First-principles data

crystal  space group  case  method  remark  result
hcp Ru(11-20) with 7.5 F atoms per nm², deposited at random and annealed  -  mean of 2 samples, 80 Å² surface cell  PBEsol + Boltzmann transport  the same calculation in r2SCAN missed its lab check  diffuseness 1 - p of electron scattering (share of drift momentum lost, 0 if specular) 0.771; added resistivity times thickness per surface of a thick film (averaged over current directions) 5.96 μΩ cm nm; added resistivity times thickness per surface of a thick film (current along [0001]) 3.26 μΩ cm nm; added resistivity times thickness per surface of a thick film (current along [1-100]) 8.68 μΩ cm nm
the reaction SiHN(C(CH3)(NCH3))(CH3)* → SiN(C(CH3)(NCH3))(CH3)* + H* on Co(0001)  -  -  r²SCAN+rVV10//rev-vdW-DF2  the same calculation in rev-vdW-DF2 missed its lab check  activation barrier from the adsorbed reactant 0.49 eV
bare α-Al2O3(0001) slab  -  ordered monolayer of the amine C4H11N (R-NH2 → RNH2*, R = butyl), 2.56 molecules per nm², 1 per cell  optB88-vdW on rev-vdW-DF2 geometries  not checked against measurements  reaction energy per molecule (from the uncoated surface and the gas, negative if favourable) -2.42 eV
the gas-phase ligand exchange SiHCl3 + SiH2I2 → SiHCl2I + SiH2ClI  -  -  r²SCAN-D4//ωB97X-D3(BJ)  not checked against measurements  reaction enthalpy at 298 K 6.4 kJ/mol
C14 YOs2  -  r2SCAN structure  LAK + Boltzmann transport with a constant mean free path  not checked against measurements  transverse orbital magnetoresistance Δρ/ρ (averaged over three axes, with field times mean free path at 100 T nm) 1.4 %; transverse orbital magnetoresistance Δρ/ρ (averaged over three axes, with field times mean free path at 1000 T nm) 47 %; longitudinal orbital magnetoresistance Δρ/ρ (averaged over three axes, with field times mean free path at 100 T nm) 0.55 %; longitudinal orbital magnetoresistance Δρ/ρ (averaged over three axes, with field times mean free path at 1000 T nm) 12 %
t-ZrO2 (112) slab in vacuum (P42/nmc, 8 cation layers)  -  indexed on a 3.6 × 3.6 × 5.2 Å cell, with 1 × (O replaced by 2 F) on each face per 37 Å² cell  HSE06 on r²SCAN+rVV10 geometries  not checked against measurements; it may have no barrier to the lower form; only metastable; the k-mesh can miss a band edge  electron affinity (from the bulk band edge, mean of both faces) 3.90 eV
hydroxylated α-cristobalite SiO2(101) (single silanols, 4.9 OH/nm²)  -  surface O atom (bonded to Si, and to Ga of the adsorbate; 0.3 Å below the adsorbate-free surface's top heavy atom) beside the adsorbed product of the step Ga-O-H* + Hf(NMe2)4 → Ga-O-Hf(NMe2)3* + HNMe2 (earlier: GaMe3 binds at O-H and loses Me as CH4, then H2O replaces the grafted group's Me with OH, releasing CH4 (twice)), coverage 0.61 per nm²  r²SCAN+rVV10  the product may have lower forms  bond length O-Si 1.60 Å; bond length O-Ga (to the adsorbate) 1.80 Å
the reaction RuHCl3* → RuCl3* + H* on Al-terminated RuAl(100)  -  -  harmonic transition-state theory on rev-vdW-DF2  this method missed its lab check on barriers  log10 of the forward rate constant in s⁻¹ (200 °C) 0.9; log10 of the forward rate constant in s⁻¹ (300 °C) 3.2; log10 of the forward rate constant in s⁻¹ (400 °C) 4.8
(0001) surface of β-Si3N4 with 6.0 OH and 6.0 NH groups per square nanometre  -  reaction O-H* + Ru(EtCp)2 → O-Ru(EtCp)* + EtCpH (Ru(EtCp)2 = bis(ethylcyclopentadienyl)ruthenium), 1.50 nm² cell, gas at 10 Pa  transition-state theory on HSE06-D3(BJ)//r²SCAN+rVV10  not checked against measurements; the slab has a lower form  Arrhenius activation energy of desorption of the gaseous product (250 °C) 1.08 eV; log10 of the rate constant of desorption of the gaseous product in s⁻¹ (250 °C) 9.2
monoanion [TiCl(OH)4(H2O)]⁻ in water solution  -  octahedral, singlet  B3LYP-D4/C-PCM with 12 explicit outer waters  -  mean bond length from Ti to Cl 2.820 Å; mean bond length from Ti to hydroxide 1.864 Å; mean bond length from Ti to water 2.505 Å; number of hydrogen bonds donated to the outer waters 4; number of hydrogen bonds accepted from the outer waters 8
molybdenite (moly disulfide)  P63/mmc  silver at an interstitial site  DD-RSH-CAM  a lower state may be missing; a further charge may be stable; this method missed its lab check  highest stable charge 1 e; lowest stable charge 0.00 e
Br in place of one Rh atom 2.2 Å below the stepped Rh(211) surface  -  -  r²SCAN+rVV10 on rescaled rev-vdW-DF2 geometries  the same calculation in rev-vdW-DF2 missed its lab check on pure metals; the slab may have a lower magnetic state  substitution energy (Br taken from gaseous HBr minus ½ H2, Rh returned to solid Rh) 2.99 eV; segregation energy (from the like site 4.5 Å deep, negative if this site is favored) -0.51 eV